| Formula | Symmetry | System | Method | Remark | Result |
|---|---|---|---|---|---|
| Ni₅Co₂Fe₃ | P2/m, #10 | - | DFT (r2SCAN) | - | net magnetization 1.56 μB per atom |
| ZnPtSr | - | (101̄0)-oriented slab, ~12 Å thick, indexed on the ordered crystal's axes | MS-B86bl | - | vacuum work function 2.11 eV |
| AgNiPt₄(110) | P4/mmm, #123 | 5.8 Å slab | PBEsol+SOC | doubtful | net magnetization 0.12 μB per atom |
| AgYCaS₃ | P2₁/m, #11 | - | r2SCAN+SOC | doubtful: it includes the strain energy of another functional's geometry | ΔHf -1.82 eV atom⁻¹ |
| CdCu₂SiS₂Se₂ | Fmm2, #42 | - | DFT (r2SCAN) | - | hole effective mass mh* harmonically averaged over directions 0.458 m₀ |
| HgSn₂S₃ | I4/mmm, #139 | neutral Sn_S center (next to 4 Hg and 2 Sn), 30-atom host supercell | r2SCAN+SOC | - | DOS near EF (about ±0.4 eV) 0.224 states/eV per atom |
| InNiSb | F-43m | (110) surface, 6.6 Å film | DFT (PBEsol) | - | γ_surf 0.79 J m⁻² |
| GaIn₄BAs₆ | P1, #1 | Si_B center, 1-in-4 replacement | r2SCAN+D3(BJ)-ATM | doubtful: it includes the strain energy of another functional's geometry | substitution energy -1.38 eV |